First-principles data

According to PBEsol on HSE06 geometries, the C_O–Sc_Hf complex in monoclinic hafnium oxide (P2₁/c, no. 14) (charge +1, spin 1, on the O site with 3 Hf at a mean 2.08 Å, about C1 symmetry, nucleus: Hf with 7 O at 2.03 to 2.32 Å, 3.16 Å from the atom with the most spin) (remark: the ground state is unsure; the isotropic part lacks core polarization) has a Hf-177 isotropic HFCC of 19.4 MHz and an axial part (A∥ − A_iso)/2 of the ¹⁷⁷Hf hyperfine tensor of 1.32 MHz.